Within PBE, substitutional tantalum on the zirconium site (TaZr) in ordered Hf0.75Zr0.25N (space group Pm-3m, no. 221) (1 in 4) is found to have a substitutional energy of 1.71 eV. Within PBEsol, the (11-20) surface plane of TiIn2MgN4 (space group P-6m2, no. 187) (8.8 Å film) is found to have a surface energy per unit area of 1.35 J/m². Within PBEsol, substitutional platinum on the chromium site (PtCr) in Cr2CuS4 (space group I4_1/amd, no. 141) (1 in 8) is found to have a mean density of states in a window of roughly ±0.4 eV centred on EF of 0.351 states/eV per atom, a spin polarization ratio near the Fermi energy of 76.82 %, a net magnetic moment of the simulation cell (spin only) of 18.06 μB and a highest spin moment of any atom of 2.450 μB. Within r2SCAN, substitutional bismuth on the tellurium site (BiTe) in a sheet of Hf3S2Se2Te2 (1 in 6) is found to have a lattice parameter a of 3.736 angstrom, a b lattice parameter of 19.73 angstrom, a thickness between the outermost atoms of 4.002 angstrom, an average distance from the dopant site to its 3 nearest neighbors of 3.008 angstrom and a relative variation of the area per atom of -1.031 %. A neutral O vacancy (next to 4 Sn) in Sn3ZnO4 (space group Pmm2) (32-atom cell, from the pure elements) was studied in MACE-MPA-0 (machine-learned potential) (remark: doubtful: it includes the strain energy of another functional's geometry), where its defect formation energy equals 3.87 eV. A neutral Hf vacancy (site 1 of 2) in Hf2GeSiO8 (space group I-4) (24-atom cell) was studied in PBE, where its calculated widest band gap in the vicinity of the Fermi level equals 3.606 eV and its calculated energy gap between occupied and unoccupied states equals 0.000 eV. Zn2CdMgO4 (space group R3m, no. 160) was studied in PBE+D3, where its VRH shear modulus G equals 25.11 GPa, its Hill-averaged Young's modulus equals 69.93 GPa, its stiffness matrix element C11 equals 152.9 GPa and its stiffness matrix element C12 equals 80.53 GPa. Within PBEsol, ordered Zr0.25Ti0.75O2 (space group Cm, no. 8) is found to have an average bond length from O to its 3 closest atoms of 1.988 angstrom. Within PBE, Al3GaAs4 (space group Pm-3m) is found to have a cell volume per atom of 18.9 A^3/atom. Within r2SCAN+rVV10, substitutional germanium on the silicon site (GeSi) (14-fold site) in TaTiSi4 (space group F222, no. 22) (1 in 24) is found to have a mean density of states in a window of roughly ±0.4 eV centred on EF of 0.261 states/eV per atom. The (11-20) surface plane of TaP (space group P-6m2, no. 187) (10.0 Å film) was studied in PBE, where its average nearest-neighbor distance ⟨dNN⟩ equals 2.505 angstrom, its film thickness (nucleus to nucleus) equals 8.474 angstrom and its minimum interatomic distance equals 2.468 angstrom. Within PBEsol, AlGa2P2Sb (space group I-4m2, no. 119) (remark: doubtful: it includes the strain energy of another functional's geometry) is found to have a formation energy per atom of -0.30 eV/atom. Within r2SCAN, AlGa5NP2As3 (space group Cm) is found to have a cell volume per atom of 19.5 A^3/atom. Within PBEsol, neutral antisite arsenic on the aluminum sublattice (AsAl) (site 3 of 3) in Al3GaN2As2 (space group R3m, no. 160) (32-atom cell, from the pure elements) is found to have a defect formation energy of 2.69 eV. Within r2SCAN, TiHfPbCaO6 (space group Pm, no. 6) (remark: doubtful: it includes the strain energy of another functional's geometry) is found to have a formation energy per atom of -3.12 eV/atom. A (100) film of Ga2O3 (about 12 Å thick) was studied in GLLB-SC, where its calculated bandgap equals 4.60 eV.